Calculated properties

Pb7SnSe8 in Fm-3m
functional: evGW@r²SCAN
remark: doubtful: the gap is so narrow that the bands may be crossed or inverted
calculated energy gap: 0.07 eV

Cu2ZnSnS4 in P-42c
functional: SOGGA11-X
calculated energy gap: 3.24 eV

Ag2ZnSiS4 in Pc, at 6 GPa
functional: HSE06
calculated minimum vertical band gap: 3.323 eV
orientationally averaged effective hole mass (harmonic average): 0.770 m0
experimental value: Ag2ZnSiS4 (Pc) at ambient pressure: optical gap 3.28 eV

Ti$_{3}$SbTe$_{6}$ in No. 148
functional: PET-OMat-S (machine-learned potential)
remark: without LO-TO splitting
top zone-centre optical mode: 255 1/cm

ordered CrS$_{1.5}$Se$_{0.5}$ in No. 156
functional: vdW-DF2
remark: doubtful: the gap is so narrow that the bands may be crossed or inverted
calculated minimum vertical band gap: 0.409 eV

barium calcium cadmium phosphide (BaCaCdP$_{2}$) in No. 36, on the lattice of BaCaZnP2
functional: GLLB-SC
conduction-band effective mass: 0.38 m0

Ti2WAl2 in C2/m, +2.4% biaxial strain in the (001) plane
functional: PBEsol
electronic DOS in a window of about ±0.2 eV centered on the Fermi energy: 0.782 states/eV per atom
energy difference ΔE with respect to the unstrained lattice: 16.41 meV per atom
mean in-plane stress (negative in compression): 6.543 GPa

cesium scandium manganese iodide (CsScMnI$_{6}$) in No. 149
functional: WC
net spin moment: 0.56 μB/atom

rubidium lithium mercury telluride (RbLiHgTe$_{2}$) in No. 119
functional: PET-MAD-S 1.6 (machine-learned potential)
elastic stiffness c44: 6.33 GPa
VRH Poisson's ratio: 0.306
polycrystalline P-wave velocity: 2.300 km s⁻¹
polycrystalline shear wave velocity: 1.215 km s⁻¹
Debye temperature from elastic constants: 126.7 K

tungsten vanadium phosphide (WV$_{3}$P$_{4}$) in No. 6
functional: PET-OMat-S (machine-learned potential)
G$_{H}$: 115.2 GPa
Hill-averaged Young's modulus: 284.8 GPa
VRH Poisson's ratio: 0.236
polycrystalline P-wave velocity: 6.924 km s⁻¹
polycrystalline shear wave velocity: 4.070 km s⁻¹
Debye temperature from elastic constants: 560.7 K

RbTaP$_{2}$O$_{8}$ in No. 12
functional: EV93
calculated energy gap: 3.70 eV

B2 RhMn
functional: MS2
remark: not the ground state; doubtful: the cell's symmetry or starting geometry may have kept it from a lower structure
ΔE$_{f}$: -0.22 eV/atom

Na2Al2As3 in P21/c, +2.4% biaxial strain in the (010) plane, other dimensions held
functional: HISS
calculated energy gap: 2.14 eV

Cd2Be4Se3Te3 in P3m1, +0.8% biaxial strain in the (0001) plane
functional: PET-OMAD-S (machine-learned potential)
cell volume per atom: 23.2 Å³ per atom

Cu$_{4}$AsN$_{7}$ in No. 146
functional: r2SCAN
cell volume per atom: 11.2 Å³ per atom

In$_{5}$BAs$_{6}$ in No. 6, +1% biaxial strain in the (001) plane
functional: r2SCAN
cell volume per atom: 26.1 Å³ per atom

Sr2ZrTaO6 in I4/m
functional: PBEsol
cell volume per atom: 13.3 Å³ per atom

intermetallic NbFe$_{2}$Pd$_{8}$ in No. 12
functional: PET-OMat-S (machine-learned potential)
cell volume per atom: 15.0 Å³ per atom

MgSn3 in Pm-3m
functional: PBEsol
cell volume per atom: 25.0 Å³ per atom

BiNiO3 in Imma
functional: PBEsol
remark: doubtful
E − E(R$\bar{3}$c): -1.92 meV per atom

intermetallic PtNi$_{2}$Ga in No. 119, at 7.5 GPa
functional: r2SCAN
unit cell dimension a: 3.713 angstrom
lattice parameter c: 7.010 angstrom
crystal density: 13.13 g/cc
mean distance to the closest neighbouring atom: 2.553 angstrom
shortest Ga–neighbor distance in the first coordination shell: 2.553 angstrom
first-shell Ga bond distance (max.): 2.625 angstrom

W2Mo2SeTe7 in P3m1, -1% uniaxial strain along [1-100]
functional: TASK
remark: doubtful
orientationally averaged effective hole mass (harmonic average): 0.709 m0

magnesium lead zinc telluride (MgPb$_{4}$Zn$_{2}$Te$_{7}$) in No. 44, on the lattice of MgCd4Zn2Te7
functional: r2SCAN
mean distance to the closest neighbouring atom: 2.731 angstrom
mean Pb-site bond distance (CN = 4): 2.951 angstrom

intermetallic La$_{3}$Pd$_{4}$Pb$_{4}$ in No. 71
functional: r2SCAN
crystal density: 9.859 g/cc
mean distance to the closest neighbouring atom: 2.862 angstrom
unit cell dimension a: 4.163 angstrom
b-axis length: 4.914 angstrom
lattice parameter c: 27.52 angstrom
average distance from the Pb site to its first coordination shell: 2.769 angstrom

Zr4SnSe6Te4 in P3m1
functional: r²SCAN+rVV10
cell volume per atom: 28.1 Å³ per atom

C$_{6}$H$_{6}$Al$_{2}$F$_{2}$O$_{4}$ in No. 2
functional: r²SCAN+D4
ΔE$_{f}$: -1.06 eV/atom

magnesium copper aluminum telluride (Mg$_{2}$CuAlTe$_{4}$) in No. 121
functional: DD-r²SCANH
calculated energy gap: 2.74 eV

intermetallic MgIrLi$_{2}$ in No. 123
functional: r2SCAN
ΔE$_{f}$: -0.06 eV/atom

Ba2Y2O4IBr in P4mm, on the lattice of Sr2Y2O4IBr
functional: HSE06
calculated energy gap: 3.97 eV

CaPdPO$_{6}$ in No. 149, on the lattice of BaPdPO6
functional: BLYP
remark: doubtful: the average over energy may be far from the value at the Fermi level itself, and can even change the other way
electronic DOS in a window of about ±0.2 eV centered on the Fermi energy: 0.670 states/eV per atom

ZrMo2SiC4 in P3m1, +1% biaxial strain in the (11-20) plane, other dimensions held
functional: HSE06
calculated energy gap: 0.00 eV

intermetallic RhCo$_{2}$Ni in No. 25, +1.5% biaxial strain in the (001) plane
functional: PBEsol+SOC
net spin moment: 1.20 μB/atom